Simulation summary

Q: What does PBE give for CsAgO in I4/mmm (remark: doubtful)?
A: The hole eff. mass (directional harmonic avg.) is 2.699 mₑ.